First-principles data

| Formula | Space group | System | Functional | Density of states within about 0.2 eV of the Fermi energy [states/eV per atom] | Spin polarization ratio near the Fermi energy [%] | Maximum atom-resolved spin moment [μ_B] |
|---|---|---|---|---|---|---|
| tetragonal FeZn2 (001) surface | I41/amd, tetragonal | 16.3 Å film | HSE06 | 0.231 | -3.50 | 3.033 |